DFT results

Pt$_3$In [#12], Sn$_\text{In}$ center, site fraction 1/8 by r²SCAN → average DOS within approximately ±0.4 eV of the Fermi level 0.599 states/eV per atom
ZrTa$_2$AlC$_2$ [#194], V$_\text{Al}$ (q = 0) center, simulation box of 48 atoms by r2SCAN+D3(BJ)-ATM (remark: doubtful: the average over energy may be far from the value at the Fermi level itself, and can even change the other way) → average DOS within approximately ±0.4 eV of the Fermi level 0.318 states/eV per atom
Al$_3$N$_2$As [#186], V$_\text{Al}$ (q = 0) center (next to 1 N), simulation box of 48 atoms by r²SCAN → average DOS within approximately ±0.4 eV of the Fermi level 0.067 states/eV per atom
TaNb$_2$MoC$_2$ [#156], Sn$_\text{Ta}$ center, site fraction 1/4 by r2SCAN+rVV10 → average DOS within approximately ±0.4 eV of the Fermi level 0.348 states/eV per atom
Zr$_3$Nb$_2$Ge$_3$ [#193], V$_\text{Nb}$ (q = 0) center, simulation box of 32 atoms by HSE12 → average DOS within approximately ±0.4 eV of the Fermi level 0.357 states/eV per atom
Ta$_2$NbW$_5$ [#115], Ti$_\text{Nb}$ center, site fraction 1/4 by HSE → average DOS within approximately ±0.4 eV of the Fermi level 0.521 states/eV per atom
Zr$_3$Co$_2$In$_3$ [#157], In$_\text{i}$ (q = 0) center, simulation box of 24 atoms by GGA-PBEsol → average DOS within approximately ±0.4 eV of the Fermi level 0.666 states/eV per atom
Mg$_2$LaSi$_2$ [#139] by HSE → average DOS within approximately ±0.4 eV of the Fermi level 0.368 states/eV per atom
LaRhP [#194], As$_\text{P}$ center, site fraction 1/8 by r²SCAN → average DOS within approximately ±0.4 eV of the Fermi level 0.717 states/eV per atom
Rh3Cu [P-6m2], neutral Rh vacancy (next to 12 Rh), 36-atom cell by HISS (remark: doubtful: the average over energy may be far from the value at the Fermi level itself, and can even change the other way) → average DOS within approximately ±0.4 eV of the Fermi level 0.866 states/eV per atom
Zr$_4$MoIn$_3$ [#123] by OFR2 → average DOS within approximately ±0.4 eV of the Fermi level 0.650 states/eV per atom
osbornite (TiN), Ba$_\text{Ti}$ center, site fraction 1/27 by GGA-PBEsol → average DOS within approximately ±0.4 eV of the Fermi level 0.395 states/eV per atom
La$_3$Pt$_2$In$_3$ [#189] by optB88-vdW → average DOS within approximately ±0.4 eV of the Fermi level 0.650 states/eV per atom
HfTi$_2$NbN$_4$ [#99], C$_\text{N}$ center (next to 1 Hf, 4 Nb and 1 Ti), site fraction 1/16 by HSE → average DOS within approximately ±0.4 eV of the Fermi level 0.315 states/eV per atom
Y$_6$AlTe$_2$ [#189], Te$_\text{i}$ (q = 0) center, simulation box of 27 atoms by HSE → average DOS within approximately ±0.4 eV of the Fermi level 0.673 states/eV per atom
MnFe2Si [Fm-3m], Co substituting for Mn, 1 in 8 by AM05 → average DOS within approximately ±0.4 eV of the Fermi level 0.936 states/eV per atom, near-E$_F$ spin polarization 61.61 %, total magnetization of the cell 23.01 μ_B, largest on-site spin moment 2.385 μ_B
Au$_6$Sn$_2$BiSb$_3$ [#38] by HSE → average DOS within approximately ±0.4 eV of the Fermi level 0.335 states/eV per atom, enthalpy of mixing ΔH$_{mix}$ from the I4/mmm end members Au$_3$SnSb$_2$ and Au$_3$SnBi$_2$ -0.597 meV atom⁻¹
Pd$_2$AgSe$_4$ [#141], Au$_\text{Ag}$ center, site fraction 1/4 by HISS → average DOS within approximately ±0.4 eV of the Fermi level 0.400 states/eV per atom
Ta$_{10}$Ga$_6$N [#162], Al$_\text{Ga}$ center, site fraction 1/12 by HSE (remark: doubtful: the average over energy may be far from the value at the Fermi level itself, and can even change the other way) → average DOS within approximately ±0.4 eV of the Fermi level 0.304 states/eV per atom
Sc$_2$SbTe [#123], S$_\text{Te}$ center, site fraction 1/8 by HSE12s (remark: doubtful) → average DOS within approximately ±0.4 eV of the Fermi level 0.359 states/eV per atom
Ag$_2$CuTiS$_4$ [#121], Cr$_\text{Ti}$ center, site fraction 1/4 by GGA-PBEsol → average DOS within approximately ±0.4 eV of the Fermi level 0.460 states/eV per atom
HfZn3AlGa2 [C2/m] by r²SCAN → average DOS within approximately ±0.4 eV of the Fermi level 0.273 states/eV per atom, Voigt–Reuss–Hill shear modulus 53.47 GPa, VRH Young's modulus 133.5 GPa, enthalpy of mixing ΔH$_{mix}$ from the R$\bar{3}$m end members HfZn$_3$Ga$_3$ and HfZn$_3$Al$_3$ -4.545 meV atom⁻¹, Voigt-Reuss-Hill Poisson ratio ν$_{VRH}$ 0.248, longitudinal wave velocity of the polycrystalline aggregate 4.696 km/s
Ag$_2$Cu$_3$Al$_2$ [#160] by BEEF-vdW → average DOS within approximately ±0.4 eV of the Fermi level 0.306 states/eV per atom
Hf$_6$ZrN$_7$ [#12], Zr$_\text{Hf}$ (q = 0) center (site 3 of 3), simulation box of 42 atoms by r2SCAN+SOC → average DOS within approximately ±0.4 eV of the Fermi level 0.301 states/eV per atom